DFT results

MACE-MPA-0 (machine-learned potential) run on tetragonal intermetallic Nb2Co3Al (P4/mmm), +3% equibiaxial strain in (110) finished: elastic strain energy = 20.25 meV/atom, average in-plane stress (tensile positive) = 7.380 GPa